DFT results

With r²SCAN, we obtain for an O atom (bonded to 1 In and 2 Ga; 3.46 Å from the defect) at interstitial H (charge -1; as H on metal; nearest metals Ga at 1.5 Å, Ga at 2.8 Å, Ga at 3.0 Å, Ga at 3.3 Å and In at 3.4 Å) in amorphous InGaO_x (In/Ga = 1/2) (remark: not checked against measurements; a learned potential made the glass; usually not the lowest form at this charge; without the cell's charged background, about 0.2 eV higher per unit of positive charge; with the core hole its sign may differ) an O 1s BE shift (initial state only) vs. mean O BE of the defect-free film of 0.20 eV and an initial-state O 1s core-level shift (CLS) from the same atom's binding energy in the pristine structure of 0.03 eV. Calculations on the reaction O-Si(OMe)3* + H2O → O-Si(OH)(OMe)2* + MeOH (co-reactant's ligand exchange; following O-H* + Si(OMe)4 → O-Si(OMe)3* + MeOH; the grafted Si is bonded to one O of the surface) on α-cristobalite SiO2(101) with a single-silanol density of 4.9 nm⁻² (1.63 nm² supercell) with RPBE//r2SCAN+rVV10 (remark: not checked against measurements) yield an energy change on reactant adsorption (adsorbed minus separated) of -0.38 eV, a reaction energy from separated reactants to separated products of 0.00 eV, a net energy change from isolated reactants to isolated products at the most favorable site examined of -0.06 eV, a reaction energy from isolated reactants to adsorbed products (before desorption) of -0.02 eV and a desorption energy E_des of the gaseous product of 0.03 eV. Calculations on tantalum trialuminide in I4/mmm (D0₂₂, ideal shear in the (001)[010] system, relaxed (other stresses zero)) with r²SCAN yield a shear force per unit deformed area at 1.4% shear strain of 1.64 GPa, a shear force per unit deformed area at 3.5% shear strain of 4.07 GPa, a shear force per unit deformed area at 7% shear strain of 7.93 GPa, a shear force per unit deformed area at 10.5% shear strain of 11.4 GPa, a shear force per unit deformed area at 14% shear strain of 14.3 GPa and a shear force per unit deformed area at 17.5% shear strain of 16.5 GPa. With ωB97M-V//ωB97X-D3(BJ), we obtain for gaseous V(SiMe3)Cl3 (name: trichloro(trimethylsilyl)vanadium) a cation relaxation energy (E_rearranged − E_neutral geometry) of -1.83 eV and an energy change of the anion on relaxation from the neutral geometry of -0.61 eV. Calculations on the etch reaction LaCl3(s) + 2 SMe2(g) → LaCl3(SMe2)2(g) of bulk crystalline LaCl3 in P63/m with HSE06-D3(BJ)//r2SCAN+rVV10 (remark: only r2SCAN+rVV10 has a lab check's verdict) yield an overall reaction energy per atom removed of 1.60 eV. With PBEsol, we obtain for the band of the Ga-O stretch of O bonded to Ga and Si (one mode per cell) at the reacting site after the step O-SiH2(NEt2)* + H2O → O-SiH2(OH)* + HNEt2 (earlier: SiH2(NEt2)2 binds at O-H and loses NEt2 as HNEt2) on amorphous InGaZnO4 with 6.9 OH per nm² (1.2 nm² cell) (remark: not checked against measurements; one small patch, and a learned potential made the glass; the product may have lower forms; rough, from few k-points) an IR band intensity per simulation cell (sum over both field directions parallel to the surface) of 86 km/mol. With r²SCAN, we obtain for an O atom (bonded to 1 In and 2 Zn; 2.65 Å from the defect) at an O vacancy holding one H (charge -1; as H on metal; the missing O was bonded to 2 In and 1 Ga; nearest metals Ga at 1.6 Å, In at 1.7 Å, In at 2.4 Å, Zn at 3.3 Å and Zn at 3.7 Å) in a-InGaZnO (In:Ga:Zn = 5:1:6) (remark: such values missed their lab check; a learned potential made the glass; it may ionize in a larger cell; metals trap two of the electrons, and in HSE06 such forms are almost never as stable as charge +1) a ¹⁷O quadrupole coupling constant (C_Q) of 3.86 MHz and a η_Q of 0.54. With HSE06-D3(BJ)//r2SCAN+rVV10, we obtain for the reaction Ge(hfac)2* + Hhfac(g) → Ge(hfac)3* + H* (on O) at a top Ge atom (originally bonded to 5 O) on (110) face of rutile GeO2 without adsorbates (1.43 nm² surface cell) (remark: not checked against measurements; a state may be metastable; crowded by its periodic images; sensitive to the slab's thickness) an energy change on ligand uptake of -0.88 eV.